Crystal; Space group; Case; Functional; Remark; A_iso(³¹P) [MHz]; Axial hyperfine parameter b of phosphorus-31 (with A∥ = a + 2b) [MHz]
InP; -; P_i, charge +2, spin 1/2, about C3v symmetry, nucleus: P with 4 In at 2.56 to 2.57 Å, 3.19 Å from the atom with the most spin; DD-PBE0 on HSE06 geometries; "this charge is never the stable one; the isotropic part lacks core polarization"; 76.1; 3.43
zinc-blende GaP; F-43m; vacancy of P, charge 0, spin 1/2, about Cs symmetry, nucleus: P with 4 Ga at 2.35 to 2.38 Å, 4.57 Å from the atom with the most spin, mean of 2 alike; DD-PBE0 on HSE06 geometries; "this charge is never the stable one; the isotropic part lacks core polarization"; 93.6; 12.0
quartz (SiO2); P3_221; nearest-neighbor F_O–P_Si pair, charge -1, spin 1/2, about C1 symmetry, nucleus: P with 3 O at 1.62 to 1.74 Å and 1 Si at 2.47 Å, part of the defect and with the most spin; PBEsol on HSE06 geometries; "this charge is never the stable one; the isotropic part lacks core polarization; in a test radical the isotropic part was over 25% off the all-electron value"; 793; 111